First-principles data

compound & symmetry & functional & energy of formation [eV per atom] \\
\hline
C2N4O4Se3 & C2/c, monoclinic & r2SCAN+D3(BJ) & 0.4 \\